When BaAgF6 (space group #166) is calculated with LDA (remark: doubtful: it includes the strain energy of another functional's geometry), the formation enthalpy is -2.23 eV atom⁻¹.
We ran SCAN+rVV10 on HgSiTe (space group Pmn21) and found that its calculated electronic band gap is 0.00 eV.
When Ga2CO (space group #115) is calculated with r²SCAN, the atomic volume is 12.2 Å3/atom.
We ran HSE06 on RbCdIrBr6 (space group P312) and found that its atomic volume is 35.4 Å3/atom.
In experiments on Cu3N (Pm-3m), the smallest direct gap is 1.79 eV (direct Tauc gap, N-rich film sputtered in pure N2 at 3.5 Pa, surface oxidised, transmission). We ran HISS on Cu3N (space group Pm-3m) (+1.6% biaxial strain in the (110) plane) and found that its calculated minimum direct band gap is 2.008 eV, its energy relative to the unstrained structure is 3.728 meV per atom and its direction-averaged in-plane stress σip (positive for tension) is 2.663 GPa.
We ran r²SCAN on Hf5Te (space group #12) and found that its lowest zone-center optical phonon frequency (negative if imaginary) is 65.03 cm^-1.
When Ba3TiZr2O9 (space group P-3m1) is calculated with HSE06, the me* is 0.60 m0.
When BaLaBS4 (space group #12) is calculated with SCAN (remark: doubtful: it includes the strain energy of another functional's geometry), the formation enthalpy is -1.86 eV atom⁻¹.
We ran PET-OMat-S (machine-learned potential) on MgLi2SiTe4 (space group #121) and found that its atomic volume is 30.8 Å3/atom.
When Pb3CdSe4 (space group #12) (-2.25% (010) biaxial strain) is calculated with HSE06 (remark: doubtful: the k-points may have missed a band edge, or a crossing of bands), the calculated electronic band gap is 1.20 eV.
We ran HSE06 on NbNiCuAl (space group #216) (remark: doubtful: it includes the strain energy of another functional's geometry) and found that its formation enthalpy is -0.30 eV atom⁻¹.
When Rb2CsIrO6 (space group #225) is calculated with GW (G0W0 from r2SCAN), the calculated minimum direct band gap is 2.160 eV and the median optical transition energy E_med is 3.716 eV.
We ran PBEsol on KGaH4 (space group F-43m) and found that its calculated electronic band gap is 4.42 eV.
When V2Ni2PtPd (space group Pmm2) is calculated with CHGNet 0.3.0 (machine-learned potential) (remark: without LO-TO splitting), the highest phonon wavenumber at q = 0 (without LO–TO splitting) is 211 cm^-1.
We ran r²SCAN on YbMg2Sb2 (space group #164) and found that its formation enthalpy is -0.85 eV atom⁻¹.
We ran rVV10 on V2Se (space group #129) (in the Ta2Se lattice) (remark: without LO-TO splitting) and found that its highest phonon wavenumber at q = 0 (without LO–TO splitting) is 305 cm^-1.